DFT results

Cs2KNa4SbTe2 (#139); HSE06+D3; theoretical energy gap 2.00 eV
BaSr4Te5 (I4/mmm); HSE06; theoretical energy gap 2.33 eV
Sb8Te (#12); r²SCAN+rVV10; ρ_calc 6.50 g/cc; energy relative to competing phases 22 meV per atom; E_coh per atom 2.77 eV per atom; electronic DOS g(EF) 0.09 per eV per atom
CuScHf2N4 (#65); RPA on RPBE's orbitals, for r²SCAN's lowest face; E_surf (RPA) 1.30 J/m²
MgZnSi2P4 (#82); r²SCAN+rVV10; ρ_calc 2.84 g/cc; energy relative to competing phases 17 meV per atom; E_coh per atom 3.86 eV per atom
KTi3SnSb2 (#164); r²SCAN+rVV10 (remark: the magnetic order is undecided); largest atomic magnetic moment 0.78 μ_B; magnetization 0.19 T; modulus of the electron spin polarization P(EF) 22 %; FM stabilisation energy against the most favourable competing order 0.0 meV per magnetic atom
ScGaTeO6 (#102); r²SCAN+rVV10; vertical energy gap from the conduction band edge to the next band up 0.81 eV; minimum energy spacing between the highest and second-highest valence bands near the band edge 0.31 eV; smallest principal effective mass of holes 1.73 m₀; effective hole mass mh* along the direction of largest mass 2.01 m₀; splitting between the spin-up and spin-down valence band maxima 0.00 eV; energy separation to the next band at the valence band maximum 0.70 eV
RaHfN2 (#64); r²SCAN+rVV10; volume per atom 20.8 Å³/atom
Sr2LaSc4Sb4S3 (I4/mmm); r2SCAN; B0 64 GPa
ZrMoO4 (#14); SCAN; theoretical energy gap 0.00 eV
Na10LiAl11O22 (#8); r2SCAN; volume per atom 12.2 Å³/atom
Ni3GeSi5 (#129); r2SCAN; B0 155 GPa